Calculated properties

formula & case & theory & remark & result \\
\hline
reaction cyclo[CH(SiCl2)CHCHCHCH]* → (Cp)* + SiCl2* on Ni/Si-terminated NiSi(010) (axes b < a < c) & - & optB88-vdW//rev-vdW-DF2 & the same calculation in rev-vdW-DF2 missed its lab check & activation barrier from the adsorbed reactant 1.01 eV \\
the reaction Al(CH3CH(CH2)CH3)2(N(CH3)2)* → Al(CH3CH(CH2)CH3)2* + N(CH3)2* on Al-terminated Al3Ta(110) & - & r2SCAN+rVV10//rev-vdW-DF2 & the same calculation in rev-vdW-DF2 missed its lab check & activation barrier from the adsorbed reactant 0.81 eV; energy of the transition state relative to the gas-phase reactant -1.47 eV \\
elementary step N(CH$_3$)$_2$* → CH$_3$N* + CH$_3$* on Al-terminated γ-phase TiAl(110) & - & r2SCAN+rVV10//rev-vdW-DF2 & the same calculation in rev-vdW-DF2 missed its lab check; the slab's lower magnetic state isn't used & activation barrier from the adsorbed reactant 1.97 eV \\
the reaction CH2C(CH)CH2* → CH2C(C)CH2* + H* on Mo(111) & - & rev-vdW-DF2 & this method missed its lab check & activation barrier from the adsorbed reactant 0.34 eV \\
reaction Ru(cymene)(chd)* → Ru(cyclo[CH2CHCHCHCHCH])(cymene)* + H* on Ru(0001) precovered with 5.7 NH per nm² & 1.59 nm² cell, chd: 1,3-cyclohexadiene, cymene: p-cymene & r2SCAN+rVV10//rev-vdW-DF2 & the same calculation in rev-vdW-DF2 missed its lab check on clean surfaces' barriers & activation barrier from the adsorbed reactant 0.84 eV \\
IrSi(011) surface reaction SiClOC(CH$_3$)(CHC(CH$_3$)(O)) → SiOC(CH$_3$)(CHC(CH$_3$)(O)) + Cl (all species adsorbed, Si termination, axes b < a < c) & - & optB88-vdW//rev-vdW-DF2 & the same calculation in rev-vdW-DF2 missed its lab check & activation barrier from the adsorbed reactant 0.46 eV \\
N$_2$* → 2 N* on Al/Co-terminated CoAl(110) & - & optB88-vdW//rev-vdW-DF2 & the same calculation in rev-vdW-DF2 missed its lab check & activation barrier from the adsorbed reactant 2.12 eV; energy of the transition state relative to the gas-phase reactant 1.21 eV \\
the reaction IrH(PF3)3* → Ir(PF3)3* + H* on Ir(111) & - & rev-vdW-DF2 & this method missed its lab check & activation barrier from the adsorbed reactant 0.03 eV \\